Calculated properties

Formula; Space group; System; Theory; Remark; Work function φ [eV]
La3Mn2N5(010); Immm, orthorhombic; film thickness 5.6 Å; PBEsol; not the ground state; 3.18
arsenopyrite-type RhP2; P21/c; (100) surface, 5.3 Å film; SCAN+rVV10; -; 5.17
Y2PtTe; -; (11-20) film, about 10 Å thick (on the ordered crystal's own axes), with Pd for the outermost Pt; LDA; -; 3.34
Ir2Ni; -; (001)-oriented slab, ~12 Å thick ({110} of the parent cubic lattice), outermost Ir replaced by Rh; LDA; -; 4.64